First-principles data

Q: What does rVV10 give for ordered In₀.₆₂₅Ga₀.₃₇₅Te₀.₂₅Se₀.₇₅ (Cm) (remark: without LO-TO splitting)?
A: The highest optical phonon frequency at Γ is 239 cm-1.

Task: estimate the r²SCAN result for MnRhP (Pnma) (remark: without LO-TO splitting).
Answer: highest optical phonon frequency at Γ 440 cm-1

Q: What does PBEsol give for Hf₂Nb₃C₂N₃ (C2/m) (remark: without LO-TO splitting)?
A: The highest optical phonon frequency at Γ is 641 cm-1.

Task: estimate the SevenNet-0 (machine-learned potential) result for Li₂PbGeS₃Se (Cm) (remark: without LO-TO splitting).
Answer: highest optical phonon frequency at Γ 346 cm-1

Task: estimate the PET-OMAD-S (machine-learned potential) result for Sc₄RhGa₃ (P4/mmm) (remark: without LO-TO splitting).
Answer: highest optical phonon frequency at Γ 274 cm-1

Task: estimate the r²SCAN result for Sc₄Bi₂O (I4/mmm) (remark: doubtful: it relaxed to a cell whose proportions differ from the given one's by over 8%; without LO-TO splitting).
Answer: highest optical phonon frequency at Γ 518 cm-1

Q: What does EAM (force field) give for Co₇Cu (Imm2) (remark: without LO-TO splitting)?
A: The highest optical phonon frequency at Γ is 316 cm-1.

Task: estimate the PBEsol result for GeSi₈C (R3m) (remark: without LO-TO splitting).
Answer: highest optical phonon frequency at Γ 725 cm-1

Q: What does rVV10 give for Sn₃S₅Se (P31m) (remark: without LO-TO splitting)?
A: The highest optical phonon frequency at Γ is 303 cm-1.

Task: estimate the PBEsol result for YPd2Si (P63/mmc) (remark: without LO-TO splitting).
Answer: highest optical phonon frequency at Γ 288 cm-1

Task: estimate the PET-OMat-S (machine-learned potential) result for SrRh₂Ga₂ (I4/mmm) (remark: without LO-TO splitting).
Answer: highest optical phonon frequency at Γ 244 cm-1

Task: estimate the MACE-MPA-0 (machine-learned potential) result for Ba2CaNbO6 (C2/m) (remark: without LO-TO splitting).
Answer: highest optical phonon frequency at Γ 681 cm-1

Q: What does PBEsol give for Ca₃Ga₂Ge₄ (C2/m) (remark: without LO-TO splitting)?
A: The highest optical phonon frequency at Γ is 233 cm-1.

Q: What does r²SCAN give for Fe₃Co₃Pt₂Ni₂ (P4mm) (remark: without LO-TO splitting)?
A: The highest optical phonon frequency at Γ is 316 cm-1.

Task: estimate the MEAM (force field) result for MoPd₅ (Cmmm) (remark: without LO-TO splitting).
Answer: highest optical phonon frequency at Γ 234 cm-1

Task: estimate the PBEsol result for Ca₄BiTe₂Br (I4/mmm) (remark: without LO-TO splitting).
Answer: highest optical phonon frequency at Γ 183 cm-1

Task: estimate the PBEsol result for NbW4Mo (C2/m) (remark: without LO-TO splitting).
Answer: highest optical phonon frequency at Γ 272 cm-1

Task: estimate the MACE-MPA-0 (machine-learned potential) result for Sc2InAl2N5 (Imm2) (remark: without LO-TO splitting).
Answer: highest optical phonon frequency at Γ 636 cm-1

Q: What does PET-MAD-S 1.6 (machine-learned potential) give for TiPd₂In (P6₃/mmc) (remark: without LO-TO splitting)?
A: The highest optical phonon frequency at Γ is 214 cm-1.

Q: What does PBEsol give for YScAu₂Ge₂ (P3m1) (remark: without LO-TO splitting)?
A: The highest optical phonon frequency at Γ is 234 cm-1.

Task: estimate the rVV10 result for MoReS₃Te (Pm) (remark: without LO-TO splitting).
Answer: highest optical phonon frequency at Γ 375 cm-1

Q: What does PBEsol give for Y₂AuP₂O (C2/m) (remark: without LO-TO splitting)?
A: The highest optical phonon frequency at Γ is 458 cm-1.

Task: estimate the PET-OMat-S (machine-learned potential) result for ordered MgS₀.₂Se₀.₈ (Immm) (remark: without LO-TO splitting).
Answer: highest optical phonon frequency at Γ 306 cm-1

Task: estimate the PET-OMat-S (machine-learned potential) result for Co₈Al (I4/mmm) (remark: without LO-TO splitting).
Answer: highest optical phonon frequency at Γ 313 cm-1